First-principles data

- Ru3Ga2Al in Cmmm, #65, (100) face, 8.4 Å thick film: OFR2 theoretical VBM–CBM gap 0.00 eV
- Sr2LaCoMnO7 in I4mm, #107, neutral missing Sr atom (9-fold site), 48-site supercell: hybrid DFT (HSE06) (remark: doubtful) total spin magnetic moment of the cell 14 μ_B